Calculated properties

At the DFT-HSE06 level, Cs₃Mn₂Cl₂F₅ in #139 shows a calculated least direct gap of 5.88 eV.
At the DFT-r2SCAN level, CaInSn intermetallic in #194 shows a shear modulus of 24.5 GPa, a Young's modulus of 61.4 GPa, a Poisson ratio of 0.25, a density of 5.27 g/cm³, a hydrostatic bulk modulus of 39.1 GPa and a universal anisotropy index of 0.33.